Computed values

Compound & Case & Theory & Remark & Result \\
\hline
S at the coincidence interface of Rh(111) with O-terminated α-quartz SiO2(0001) & one solute atom per 0.81 nm², matched at 13:4 surface cells, rotated by 13.9°, SiO2 strained by -1.5% and -1.5% & r2SCAN & this method missed its lab check; an idealized interface, with no sites tried inside the SiO2; the host has moments that may be an artifact; the fracture surfaces are metastable; the bare oxygen-rich face may have a lower form & Rice-Wang change in cleavage work per impurity atom (negative when embrittling), impurity left on the Rh side of the cleaved interface -3.01 eV; ΔW_sep (solute on the Rh fracture surface) -0.59 J/m^2 \\
Sb substituting for Si at the coincidence interface of B20 CoSi(001) with Ti-terminated TiN(111) & solute coverage 1 atom per 1.15 nm², 6:15 coincidence cell, 0° rotation, TiN strained 1.5% and -2.4% & RPBE & the same calculation in r2SCAN missed its lab check; an idealized interface, with no sites tried inside the TiN; the interface was relaxed in a higher electronic state; the conductor would break within itself first & ΔW_sep per solute atom (Rice-Wang), solute on the CoSi fracture surface, negative for embrittlement -1.47 eV \\
interfacial C at coincident Mo(110)/Ti(0001) & area per solute 1.05 nm², surface cell ratio 15:14, relative rotation 0.4°, residual Ti strain 1.4% / -0.6% & PBEsol & the same calculation in r2SCAN missed its lab check; an idealized interface, with no sites tried inside the Ti; the partner has distorted & Rice-Wang change in cleavage work per impurity atom (negative when embrittling), impurity left on the Mo side of the cleaved interface 1.20 eV \\
titanium at the coincidence-lattice interface of iridium (111) with the (0001) face of β-phase Si3N4 & solute coverage 1 atom per 1.60 nm², 25:3 coincidence cell, 30° rotation, Si3N4 strained 3.2% and 3.2% & r2SCAN & this method missed its lab check; an idealized interface, with no sites tried inside the Si3N4 & Rice-Wang change in cleavage work per impurity atom (negative when embrittling), impurity left on the Ir side of the cleaved interface 0.30 eV; ΔW_sep (solute on the Ir fracture surface) 0.03 J/m^2 \\
F sitting interstitially at the (131) twin boundary in TiSi2 (C54 structure) & one solute atom per 0.73 nm², Miller indices for the setting with short a, intermediate b and long c & PBEsol & not checked against measurements & ΔW_sep per solute atom (Rice-Wang), solute at the most stable site of either fracture surface, negative for embrittlement -3.63 eV \\
IrAl (CsCl prototype), Σ3 (112)[1-10] symmetric tilt grain boundary, S on Al site & 1 solute atom per 0.88 nm² & PBEsol & not checked against measurements & ΔW_sep per solute atom (Rice-Wang), solute at the most stable site of either fracture surface, negative for embrittlement -2.27 eV \\
interfacial Al at coincident Cu(111)/Ru(0001) & area per solute 0.72 nm², surface cell ratio 13:12, relative rotation 16.1°, residual Ru strain -2.7% / -2.7% & PBEsol & the same calculation in r2SCAN missed its lab check; an idealized interface, with no sites tried inside the Ru; the conductor would break within itself first & Rice-Wang change in cleavage work per impurity atom (negative when embrittling), impurity left on the Cu side of the cleaved interface 0.17 eV \\
Zn at the Σ11 (113)[1-10] symmetric tilt grain boundary in fcc Rh & one solute atom per 0.84 nm² & RPBE & only its sign in r2SCAN was checked against measurements & ΔW_sep per solute atom (Rice-Wang), solute at the most stable site of either fracture surface, negative for embrittlement -0.56 eV \\
Ag impurity at the coincidence-matched Cu(111)/bilayer-graphene heterointerface & interfacial area of 0.66 nm² per solute, 12:13 surface-cell matching, rotated 16.1°, strains of -1.5% and -1.5% applied to the graphene & RPBE+D4 & the same calculation in r2SCAN missed its lab check; an idealized interface, with no sites tried inside the graphene & Rice–Wang ΔW_sep per solute atom (solute on the graphene fracture surface, < 0 if embrittling) 2.52 eV \\
P impurity at the (10-12) symmetric tilt boundary with [1-210] tilt axis in hexagonal close-packed Ru & 1 solute atom per 0.69 nm² & r2SCAN & only its sign was checked against measurements & ΔW_sep per solute atom (Rice-Wang), solute at the most stable site of either fracture surface, negative for embrittlement -1.73 eV; ΔW_sep (solute at its lowest-energy fracture-surface site) -0.40 J/m^2 \\
N at the coincidence interface of Rh(111) with N-terminated WC-type TaN(0001) & solute coverage 1 atom per 1.00 nm², 16:13 coincidence cell, 13.9° rotation, TaN strained 1.5% and 1.5% & r2SCAN & this method missed its lab check; an idealized interface, with no sites tried inside the TaN; the host has moments that may be an artifact; the fracture surfaces are metastable & ΔW_sep per solute atom (Rice-Wang), solute on the TaN fracture surface, negative for embrittlement -0.39 eV; ΔW_sep/A, solute on the TaN fracture surface -0.06 J/m^2 \\
Cl at the coincidence interface of Cu(111) with Ta-terminated rock-salt TaN(111) & one solute atom per 0.72 nm², matched at 13:9 surface cells, rotated by 13.9°, TaN strained by -2.3% and -2.3% & r2SCAN & this method missed its lab check; an idealized interface, with no sites tried inside the TaN; the partner has distorted; the conductor would break within itself first & Rice-Wang change in cleavage work per impurity atom (negative when embrittling), impurity left on the Cu side of the cleaved interface -3.31 eV; ΔW_sep (solute on the Cu fracture surface) -0.74 J/m^2 \\
O at the Σ9 symmetric tilt boundary with GB plane (114) and tilt axis [1-10] in bcc Mo & 1 solute atom per 0.84 nm² & r2SCAN & only its sign was checked against measurements & ΔW_sep per solute atom (Rice-Wang), solute at the most stable site of either fracture surface, negative for embrittlement -1.75 eV; ΔW_sep (solute at its lowest-energy fracture-surface site) -0.33 J/m^2 \\
S impurity at the Sigma 11 (113) symmetric tilt boundary about [1-10] in fcc Cu & 1 solute atom per 0.85 nm² & r2SCAN & only its sign was checked against measurements & solute-induced change in the work of separation per solute atom in the Rice-Wang model, solute staying where cleavage leaves it (negative = embrittling) -1.80 eV; work of separation with solute minus that without, per area (solute not moved to another surface site after cleavage) -0.34 J/m^2 \\
N interstitial located at the Sigma 5 (210)[001] symmetric tilt boundary in L12-ordered Al3Sc & 1 solute atom per 1.12 nm² & r2SCAN & not checked against measurements & solute-induced change in the work of separation per solute atom in the Rice-Wang model, solute staying where cleavage leaves it (negative = embrittling) -0.10 eV; work of separation with solute minus that without, per area (solute not moved to another surface site after cleavage) -0.01 J/m^2; free-surface segregation energy from an interstitial site in bulk Al3Sc (negative if bound), solute left where the cleavage finds it -0.85 eV \\
Co substituting for Al at the Σ3 (111)[1-10] symmetric tilt grain boundary in CsCl-type NiAl & one solute atom per 0.57 nm² & PBEsol & not checked against measurements & ΔW_sep per solute atom (Rice-Wang), solute at the most stable site of either fracture surface, negative for embrittlement -0.20 eV \\